First-principles data

## amorphous InGaZnO4, O atom (bonded to 3 In and 1 Zn; 3.53 Å from the defect) at an O vacancy (charge 0; the missing O was bonded to 1 In and 2 Ga; nearest metals Ga at 1.6 Å, Ga at 1.8 Å, In at 2.3 Å, Zn at 2.9 Å and Zn at 3.0 Å)
HSE06 on r²SCAN geometries results
remark: such values missed their lab check; a learned potential made the glass
¹⁷O C_Q: -2.56 MHz

## gaseous GeMe2(OMe)2, name: dimethoxydimethylgermane
ωB97M-V without VV10//ωB97X-D3(BJ) results
dipole moment: 0.87 D

## interstitial O in amorphous In-Ga oxide (In:Ga = 1:1), at a site where it rests at charge 0 as a peroxide ion, with O bonded to Ga at 1.89 Å, In at 2.21 Å, and O bonded to In at 2.15 Å, Ga at 2.27 Å, In at 2.37 Å, Fermi level at the conduction band minimum, against ½O2
HSE results
remark: a learned potential made the glass; not checked against measurements, and a related check on crystals missed; a single hole may be bound too weakly; one site in one model
defect formation energy, q = -1: 0.61 eV

## uncovered Mo(110) vs. NH₂/NH-terminated amorphous Si₃N₄ (4.3 and 4.3 per nm² respectively), initial uptake of MoOF4 after the inhibitor aniline (100 Pa; a full layer wherever it stays), precursor pressure at the surface 10 Pa
transition-state theory on r²SCAN+rVV10 (no better than guessing on published processes) results
remark: this method missed its lab check on sticking probabilities; first steps on ideal surfaces, not a film's selectivity; one patch of a glass that a learned potential made; the limits are for a further step that takes 1 s or no time; the slab has a lower form; this approach missed its lab check on selectivity
lower estimate of log10 of the relative uptake rate, Mo(110) vs. Si₃N₄, at T = 400 °C: -5.2
lower estimate of log10 of the relative uptake rate, Mo(110) vs. Si₃N₄, at T = 550 °C: -4.9
upper limit of log10 of the uptake rate on Mo(110) over that on Si₃N₄ at 400 °C: 0.0
upper limit of log10 of the uptake rate on Mo(110) over that on Si₃N₄ at 550 °C: -0.4